Y on Al's site next to interstitial N in wurtzite AlN (P63mc) (charge 0, spin 1/2, about Cs symmetry, nucleus: Y with 6 N at 2.16 to 2.86 Å, part of the defect, 2.28 Å from the atom with the most spin) was studied in hybrid DFT (HSE06) (remark: the isotropic part lacks core polarization), where its smallest-magnitude principal value of the ⁸⁹Y hyperfine tensor equals -4.14 MHz, its intermediate-magnitude principal value of the ⁸⁹Y hyperfine tensor equals 14.8 MHz and its largest-magnitude principal value of the ⁸⁹Y hyperfine tensor equals 16.3 MHz.